Ca2GaPd6 (space group C2/m), -1% uniaxial strain along [100] | r²SCAN | density of states within about 0.2 eV of the Fermi level: 0.331 states/eV per atom | energy relative to the unstrained cell: 0.611 meV/atom | uniaxial stress, positive in tension: -1.103 GPa
GaSiTa2 (space group P63/mmc) | optB88-vdW | density of states within about 0.2 eV of the Fermi level: 0.560 states/eV per atom
C4Si3Ta (space group Amm2) | r²SCAN | density of states within about 0.2 eV of the Fermi level: 0.236 states/eV per atom | shear modulus (Hill average): 125.2 GPa | Young's modulus (Hill average): 313.6 GPa | Poisson's ratio (Hill average): 0.252 | longitudinal speed of sound in a polycrystal: 8.134 km/s | transverse speed of sound in a polycrystal: 4.682 km/s
BaFeLaO6Ta (space group I-4), -2.4% uniaxial strain along [100], other dimensions held | GGA-PBEsol | density of states within about 0.2 eV of the Fermi level: 0.377 states/eV per atom | spin polarisation near the Fermi level: -100 % | largest spin moment on one atom: 3.555 μB | uniaxial stress, positive in tension: -6.256 GPa